According to DFT-PBEsol, Fe12Nb3Ta (Im-3m, no. 229) has a mixing enthalpy with respect to Pm-3m NbFe3 and Pm-3m TaFe3 of 0.261 meV atom⁻¹.